Simulation summary

GaAlP2 [R3m], neutral Al-on-P antisite (next to 3 Ga and 1 P), 28-atom cell, from the pure elements / r²SCAN+rVV10 / E_f 2.20 eV
rhombohedral lanthanum nickel zinc oxide La2NiZnO6 [R-3], neutral antisite Ni on the Zn sublattice, 40-atom cell, from the pure elements / PBE (remark: doubtful: it includes the strain energy of another functional's geometry) / E_f 0.69 eV
monoclinic gallium aluminum arsenide GaAl3As4 [Pm], neutral O in an interstitial position, 32-atom cell, from the pure elements / PBE+D3(BJ) (remark: doubtful: it includes the strain energy of another functional's geometry) / E_f -1.73 eV
orthorhombic Sn3SiO8 [Cmmm], neutral O vacancy defect (next to 1 Si), 24-atom cell, from the pure elements / SevenNet-0 (machine-learned potential) / E_f 3.90 eV
tetragonal Al3In intermetallic [I4/mmm], neutral C in an interstitial position, 36-atom cell, In-rich / r2SCAN / E_f 0.79 eV
trigonal tin germanide SnGe2 [P3m1], neutral antisite Ge on the Sn sublattice (site 2 of 2), 24-atom cell, Ge-rich / SCAN (remark: doubtful: it includes the strain energy of another functional's geometry) / E_f 0.34 eV
CuTe2 [Pa-3], neutral Te vacancy, 24-atom cell, Te-rich / r2SCAN (remark: doubtful: it includes the strain energy of another functional's geometry) / E_f 0.70 eV
monoclinic magnesium zinc telluride MgZn4Te5 [Cm], neutral Zn vacancy defect (site 1 of 4), 30-atom cell, from the pure elements / r²SCAN+D3(BJ) (remark: doubtful) / E_f 2.69 eV
tetragonal HfZrSi2O8 [I-4m2], neutral O self-interstitial, 36-atom cell, from the pure elements / PBE / E_f 2.54 eV
trigonal TiSnS3Se [P3m1], neutral O in an interstitial position, under +1.6% of biaxial strain in the (0001) plane, 24-atom cell, from the pure elements / LDA (remark: doubtful: it includes the strain energy of another functional's geometry) / E_f -1.73 eV
TiMo2PtS8 [P3m1], neutral Mo vacancy (site 2 of 2), 36-atom cell, from the pure elements / PET-OMat-S (machine-learned potential) (remark: doubtful: it includes the strain energy of another functional's geometry) / E_f 5.78 eV
D88 Ti5Si3, neutral antisite Si on the Ti sublattice (8-fold site), 32-atom cell, Si-rich / r2SCAN (remark: doubtful: it includes the strain energy of another functional's geometry) / E_f 0.47 eV